PBEsol predicts that Na2Ba2UO2S4 (space group P-1, triclinic) (remark: doubtful) has an electron effective mass m* of 6.43 m₀.
r2SCAN predicts that ScInPbCl6 (space group P312, trigonal) has an electron effective mass m* of 3.63 m₀.
BEEF-vdW predicts that AlGeTaO6 (space group P4_2nm, tetragonal) (ε = +3% along [001], all other strain components zero) has an electron effective mass m* of 0.75 m₀.
TASK predicts that C20H14S2 (space group P2_1/c, monoclinic) (under an applied pressure of 2 GPa) has an electron effective mass m* of 2.35 m₀.
r2SCAN predicts that Li2HAsS4 (space group P1) (on the lattice of Li2HPS4) (remark: doubtful) has an electron effective mass m* of 1.03 m₀.
PBEsol predicts that Rb6H4ClF (space group C2/m, monoclinic) has an electron effective mass m* of 0.50 m₀.
PBEsol predicts that BaIn2Te4 (space group I422, tetragonal) has an electron effective mass m* of 0.21 m₀.
r2SCAN+D4 gives Ga2SeS (space group R3m) (+2% biaxial strain in the (0001) plane) an electron effective mass m* of 0.18 m₀.
HSE06 predicts that Mg2HgZnTe4 (space group Pm, monoclinic) has an electron effective mass m* of 0.11 m₀.
vdW-DF2 gives C5H4O3 (space group P2_1/c, monoclinic) (under an applied pressure of 6 GPa) (remark: doubtful) an electron effective mass m* of 2.43 m₀.
r2SCAN predicts that Mg3P2O8 (space group Cmce, orthorhombic) has an electron effective mass m* of 0.44 m₀.
r2SCAN gives C15H10Se2 (space group P-1, triclinic) an electron effective mass m* of 3.48 m₀.
HSEsol predicts that C3Se8 (space group P-1, triclinic) has an electron effective mass m* of 1.89 m₀.
HSEsol predicts that LaOH (space group F-43m, cubic) has an electron effective mass m* of 0.73 m₀.
rev-vdW-DF2 predicts that C2Cl4N3P (space group Cmcm, orthorhombic) (biaxially strained by -0.5% in the (001) plane) has an electron effective mass m* of 4.76 m₀.
r2SCAN gives Al4PAsBiSb (space group Pm) an electron effective mass m* of 0.14 m₀.